crystal, symmetry, system, method, result
Dy1 O4 Ta1, "C2/c, #15", -, r²SCAN, bulk modulus 169 GPa
Eu1 O3 Tc1, "Pnma, #62", -, HSE, largest atomic moment 6.76 μB; magnetisation 0.00 T
Sb1 V1 W1, "I4/mmm, #139", -, r²SCAN, formation energy -0.04 eV per atom
B2 Mo1 O6, "Pnma, #62", -, r²SCAN, volume 12.5 Å³ per atom
La5 Nb2 O12, "C2/m, #12", -, HSE, theoretical least direct gap 1.87 eV
Bi1 In1 Te2, "R-3m, #166", "neutral In vacancy (VIn), In-rich growth conditions", r2SCAN+rVV10, formation energy 0.28 eV
Al4 As1 Mn5 Na1 O24 Si5, "I-4c2, #120", -, r2SCAN+U, theoretical band gap 3.86 eV
In2 P2 Sr1, "P6_3/mmc, #194", -, evGW0 from r2SCAN, least direct gap by evGW0 1.17 eV
CsCl-type LiHg, -, -, r²SCAN, density 9.61 g/cm³; energy above competing phases -39 meV/atom; cohesive energy 1.40 eV/atom; states at Fermi level 0.29 per eV per atom
In1 Pd1 Tb1, "P-62m, #189", -, r²SCAN, formation energy -0.92 eV per atom
ZnInS2Cl, P-4, Li on Zn's site, "r2SCAN, against HSE06's band edges", "dopant acceptor level above the valence-band top 0.49 eV; defect's deepest level, from the nearer band edge 0.49 eV"
Pm2Sn2O7, Fd-3m, -, r2SCAN+rVV10, volume 13.3 Å³ per atom
Al1 Mn3 (112), "I4/mmm, #139", slab: large, r²SCAN, adsorption energy of H by r2SCAN -0.69 eV; adsorption energy of N by r2SCAN -0.92 eV; adsorption energy of H less that of N by r2SCAN 0.23 eV
N17 Sc15, "P4/mmm, #123", -, r2SCAN+rVV10, formation energy -2.08 eV per atom
LaYbAsTe, P4/mmm, face: (0 0 1), r2SCAN+rVV10, share of the equilibrium shape on {001} 38 %
O4 Pt1 Zn2, "Imma, #74", -, HSE, magnetic moment 0.00 μB per atom